DFT results

atomic H adsorbed on Si-terminated tetragonal WSi2(112) precovered with 9.6 Si per nm², 1.24 nm² cell by rev-vdW-DF2 (remark: the surface itself rearranges) -> minimum bond length from adsorbed-species hydrogen to surface silicon 1.50 angstrom
additional H atom adsorbed on the Si-terminated (10$\bar{1}$2) surface of NbSi$_2$ carrying 9.8 preadsorbed H per nm², slab area 1.53 × 10⁻¹⁴ cm² per cell by rev-vdW-DF2 -> minimum bond length from adsorbed-species hydrogen to surface silicon 1.61 angstrom, minimum bond length from adsorbed-species hydrogen to surface niobium 2.08 angstrom